First-principles data

Calculations on Pd4Au [No. 71] (+1% biaxial strain in the (010) plane) with EAM (force field) yield a strain energy per atom of 1.053 meV/atom and a mean in-plane stress σ∥ (positive = tensile) of 1.072 GPa.
With DFT-r2SCAN, we obtain for SrZnC2O6 [No. 148] (+1.5% biaxial strain in the (10-10) plane) a strain energy per atom of 2.018 meV/atom and a mean in-plane stress σ∥ (positive = tensile) of 1.846 GPa.
With DFT-PBEsol, we obtain for ScGaAlN3 [No. 44] (-3% biaxial strain in the (001) plane, other dimensions held) a strain energy per atom of 34.33 meV/atom and a mean in-plane stress σ∥ (positive = tensile) of -19.62 GPa.
With PET-OMAD-S (machine-learned potential), we obtain for tetragonal YNbO4 (+1.6% biaxial strain in the (001) plane) a strain energy per atom of 6.096 meV/atom and a mean in-plane stress σ∥ (positive = tensile) of 4.881 GPa.
Calculations on MgCdZn4Se2Te4 [No. 21] (+3.6% shear strain between [100] and [010]) with DFT-r2SCAN yield a strain energy per atom of 2.989 meV/atom and a shear component of the stress tensor of 0.939 GPa.
Calculations on tetragonal zircon BiVO4 [I41/amd] (+1.6% uniaxial strain along [100]) with MACE-MPA-0 (machine-learned potential) yield a strain energy per atom of 1.730 meV/atom and a uniaxial stress σ (positive in tension) of 2.268 GPa.
Calculations on KNbO3 [No. 99] (-4.5% uniaxial strain along [001]) with optB88-vdW yield a strain energy per atom of 18.60 meV/atom and a uniaxial stress σ (positive in tension) of -13.08 GPa.
With AM05, we obtain for Sc2Se3 [No. 62] (+4.5% biaxial strain in the (001) plane) a strain energy per atom of 32.33 meV/atom and a mean in-plane stress σ∥ (positive = tensile) of 5.213 GPa.
Calculations on ZrGeSb [No. 129] (+2% uniaxial strain along [001], other dimensions held) with SevenNet-l3i5 (machine-learned potential) yield a strain energy per atom of 4.742 meV/atom and a uniaxial stress σ (positive in tension) of 3.451 GPa.
Calculations on InAlPSb [No. 160] (-1.2% uniaxial strain along [1-100]) with MACE-MPA-0 (machine-learned potential) yield a strain energy per atom of 0.767 meV/atom and a uniaxial stress σ (positive in tension) of -0.732 GPa.
Calculations on In5Al2As4P3 [R3m] (+6.75% shear strain between [1-100] and [0001]) with DFT (LDA) yield a strain energy per atom of 10.77 meV/atom and a shear component of the stress tensor of 2.080 GPa.
Calculations on cooperite (PtS) (-1% uniaxial strain along [100]) with BEEF-vdW yield a strain energy per atom of 0.909 meV/atom and a uniaxial stress σ (positive in tension) of -1.452 GPa.